First-principles data

Q: What does r2SCAN give for Mg-doped wurtzite ZnO with Mg on 66.7% of cation sites ((0001) film at 0% biaxial strain, one quasi-random Mg32Zn16O48 cell, uniform polarization reversal through the layered hexagonal structure) (remark: the same calculation in r2SCAN+rVV10 missed its lab check; real films switch at far lower fields)?
A: The intrinsic coercive field from the path's steepest slope (forward) is 20.5 MV/cm and the intrinsic coercive field from the path's steepest slope (backward) is 20.5 MV/cm.

Task: estimate the PW6B95-D3(BJ)//ωB97X-D3(BJ) result for the gas-phase reaction WCl5 + Si(O)(OSiH3)2 → W(OSiCl(OSiH3)2)Cl4 (second reactant: a molecular model of a silanone, which is an Si=O; surface modeled: silica) (remark: not checked against measurements; strong spin-orbit coupling is left out).
Answer: reaction enthalpy at 298 K -326.6 kJ/mol

Task: estimate the LAK on r2SCAN geometries result for P-4m2 Si3Ge with 0.694% of the Si atoms replaced by P (2.5×10²⁰ cm⁻³) (ordered alloy, periodic array of neutral dopants, site beside 4 Si, at the undoped r2SCAN lattice, site symmetry -42m, no spin-orbit coupling) (remark: not checked against measurements; another form is close in energy, and other methods may prefer it).
Answer: Fermi level above the conduction band edge (undoped host with as many electrons in rigid bands) 0.226 eV and density of states at the Fermi level (undoped host with as many electrons in rigid bands) 2.7e+21 per eV per cm³

Q: What does r2SCAN give for a Si dangling bond (backed by two N and one O) near the interface of SiO2 on Si3N4 (0.7 Å into the amorphous Si3N4 from interface 2) (remark: one site in one model; its depth differs with its charge; the same calculation in HSE06 missed its lab check)?
A: The transition level above valence band of amorphous Si3N4 (+1/0) is 1.23 eV.

Task: estimate the LAK on r2SCAN geometries result for a Ga atom (bonded to 5 O; to 6 O without the defect; 3.85 Å from the defect) at interstitial H (charge -1; as a hydroxyl; nearest metals Zn at 2.4 Å, In at 2.7 Å, Ga at 2.7 Å, Zn at 2.7 Å and In at 2.8 Å) in amorphous In-Ga-Zn oxide (In:Ga:Zn = 1:3:2) (remark: such values missed their lab check; a learned potential made the glass; metals trap two of the electrons, and in HSE06 such forms are almost never as stable as charge +1; includes a lasting rearrangement of the glass).
Answer: quadrupole coupling C_Q of ⁷¹Ga 22.6 MHz

Q: What does PBE0-D3(BJ)//ωB97X-D3(BJ) give for gaseous Ru(C2H4)⁺ (quartet, cation of: (ethylene)ruthenium) (remark: the doublet is spin-contaminated, so the true gap may differ much)?
A: The electronic energy of the doublet relative to the quartet is 0.55 eV.

Task: estimate the r2SCAN result for an In atom (bonded to 5 O; to 6 O without the defect; 2.58 Å from the defect) at an O vacancy holding one H (charge +1; as H on metal; the missing O was bonded to 2 In and 1 Ga; nearest metals Ga at 1.9 Å, In at 2.3 Å, In at 2.6 Å, Zn at 2.8 Å and In at 3.1 Å) in amorphous InGaZnO4 (cooled at 270 K/ps) (remark: not checked against measurements; a learned potential made the glass; without the cell's charged background, about 0.2 eV higher per unit of positive charge; with the core hole its sign may differ).
Answer: initial-state In 1s binding-energy shift (relative to its element's mean in the defect-free film) 0.50 eV and initial-state In 1s binding-energy shift (relative to the same atom without the defect) 0.34 eV

Q: What does scalar-relativistic Hartree-Fock give for an isolated pair of neutral Mg and Zn atoms (lowest electronic state found, classical scattering by the repulsive part of the potential, by centre-of-mass energy) (remark: not checked against measurements)?
A: The momentum-transfer cross section (at 100 eV) is 2.90 Å², the momentum-transfer cross section (at 300 eV) is 1.71 Å², the momentum-transfer cross section (at 1000 eV) is 0.822 Å² and the momentum-transfer cross section (at 3000 eV) is 0.377 Å².

Q: What does r2SCAN give for Cu-for-Rh substitution at the Σ5 (310)[001] symmetric tilt grain boundary in RhAl of CsCl type (substituting on the most open Rh site, one solute atom per 0.84 nm²) (remark: not checked against measurements)?
A: The segregation energy from a substitutional site in bulk RhAl (negative if bound) is -0.31 eV.

Task: estimate the transition-state theory on HSE06-D3(BJ)//r2SCAN+rVV10 result for (dimethylamino)trimethylsilane adsorbed on β-Si3N4(0001) surface with 6.0 Cl atoms and 6.0 NH groups per nm² (1.50 nm² cell, gas at 10 Pa) (remark: not checked against measurements).
Answer: log10 of the equilibrium fractional coverage by the intact molecule, ignoring reactions (250 °C) -8.4

Task: estimate the r2SCAN+rVV10 result for hydroxylated wurtzite ZnO(0001), with 5.6 bridging OH per nm², after adsorbing 1.8 HCl per nm² (1.08 nm² cell) (remark: a rebuilt layer, which a real surface needn't reach; the polar slab has an unscreened field).
Answer: mean Bader charge (added Cl bonded to 1 Zn) -0.71 e and mean Cl-Zn bond length (added Cl bonded to 1 Zn) 2.292 Å

Q: What does ωB97M-V//ωB97X-D3(BJ) give for the gas-phase dissociative ionization e⁻ + GeCl(OEt) → GeCl⁺ + OEt + 2 e⁻ (remark: not checked against measurements; a structure keeps a stray imaginary mode)?
A: The thermochemical threshold energy at 0 K is 11.17 eV.

Task: estimate the r2SCAN-D4//PBE0-D3(BJ) result for the gas-phase reaction Ta(OEt)5 + NH3 → Ta(NH2)(OEt)4 + EtOH (remark: not checked against measurements).
Answer: reaction enthalpy at 298 K 51.8 kJ/mol

Q: What does PBEsol ΔSCF on r2SCAN+rVV10 geometries give for an O atom (in CO2; bonded to C) of reacted CO2 (turned into C2H3O2 (with CH3 from the slab, on Si)) on silicon (111) surface with one CH3 bonded to every outermost atom (coverage 0.87 per nm²) (remark: not checked against measurements; other products may be lower; less sure, as electrons probably drifted into a level that the hole pulls down)?
A: The core-level O 1s binding-energy shift (relative to O bonded to C in gaseous CO2) is -5.67 eV.

Q: What does r2SCAN+rVV10 give for the etch step HBr(g) → Br (on 1 Ti) + H (on 1 O) (HBr splitting its H-Br bond, starting over Ti and O) on fluorinated anatase TiO2(001), with 4.7 terminal F per nm² (1.28 nm² cell) (remark: the saddle covers only a later part of the step)?
A: The Bader charge of the reacting Ti atom at the transition state is 2.36 e, the Bader charge of the reacting O atom at the transition state is -1.16 e, the Bader charge of the reacting Br atom at the transition state is -0.28 e and the Bader charge of the reacting H atom at the transition state is 0.31 e.

Q: What does r2SCAN+rVV10 give for Zn+Hf co-substituted rocksalt GaN (cation-site fractions: 16.7% Zn, 16.7% Hf) (stress-free, one quasi-random Ga32Zn8Hf8N48 cell)?
A: The mean Bader charge of Ga is 1.72 e, the mean Bader charge of Hf is 2.44 e, the mean Bader charge of Zn is 1.18 e and the mean Bader charge of N is -1.75 e.

Q: What does PBEsol give for the Mo monomer at an A step (square microfacet) on Ir(111)?
A: The energy at the step's foot relative to the terrace is -1.569 eV.

Task: estimate the B2GP-PLYP-D3(BJ)//ωB97X-D3(BJ) result for dissociative electron attachment to gas-phase PbOCl2 yielding PbCl2⁻ + O (remark: not checked against measurements).
Answer: thermochemical threshold energy at 0 K -0.90 eV

Q: What does LAK on r2SCAN geometries give for an O atom (bonded to 2 Ga and 1 Zn; 3.46 Å from the defect) at an O vacancy (charge 0; the missing O was bonded to 3 Ga; nearest metals Ga at 1.4 Å, Ga at 1.6 Å, Ga at 2.3 Å, Zn at 3.2 Å and Ga at 3.3 Å) in amorphous gallium zinc oxide with an atomic Ga:Zn ratio of 2:1 (remark: such values missed their lab check; a learned potential made the glass)?
A: The quadrupole coupling C_Q of ¹⁷O is 3.75 MHz.

Task: estimate the RPBE//rev-vdW-DF2 result for the elementary step (CH3)2NNH2* + * → N(CH3)2* + NH2* on W(110).
Answer: activation barrier from the adsorbed reactant 0.30 eV and energy of the transition state relative to the gas-phase reactant -0.42 eV

Q: What does r2SCAN + T-matrix and Boltzmann transport give for F on N's site in BN [F-43m] (charge +1, 1 unpaired electron, no free-carrier scattering, 1e20 defects/cm³) (remark: this method missed its lab check on dopants that give free carriers; the defect's scattering is probably a little low; leaves out scattering by the defect's spin or reorientation; rough, as an atom is too loosely held to be harmonic)?
A: The reduction of the lattice thermal conductivity at 300 K is 61 % and the added thermal resistivity at 300 K is 1.9 m K/kW.

Q: What does ωB97M-V/SMD//B3LYP-D4 give for the first transition state in the aqueous cleavage of the Ge-Ge bond of GeH(OH)2-GeH3 (a cluster model of germanium) by OH⁻ (3 further explicit waters, etchant at 1 mol/L, associative path; at this point: Ge-O forms)?
A: The Ge-Ge Wiberg bond order (bond to the leaving group) is 0.94, the intrinsic atomic orbital charge on the central Ge is 1.04 e, the intrinsic atomic orbital charge on the leaving Ge is 0.25 e and the Ge-O Wiberg bond order (forming bond) is 0.05.

Q: What does r2SCAN+rVV10 give for HfO2 in the tetragonal P42/nmc structure with Ni replacing 6.25% of the cations, charge-balanced by vacancies on 3.12% of the O sites (stress-free, one quasi-random Hf30Ni2O62 cell) (remark: the tetragonal cell is distorted, and is tetragonal only on average)?
A: The volume per cation site is 32.77 Å³ and the net spin moment of the cell (from a start with parallel spins) is 4 μB.

Task: estimate the ωB97M-V/SMD//B3LYP-D4 result for the aqueous cleavage of the Si-O bond of SiF2-O in the ring SiF2O(SiH2O)3 (a cluster model of SiO2) by F⁻ (3 further explicit waters, etchant at 1 mol/L, associative path) (remark: this method missed its lab check).
Answer: gas-phase electronic part of the Gibbs energy barrier at 25 °C 128.3 kJ/mol, continuum solvation part of the Gibbs energy barrier at 25 °C -77.6 kJ/mol, zero-point part of the Gibbs energy barrier at 25 °C -8.9 kJ/mol, thermal enthalpy part of the Gibbs energy barrier at 25 °C -7.7 kJ/mol and entropic (-TΔS) part of the Gibbs energy barrier at 25 °C 17.3 kJ/mol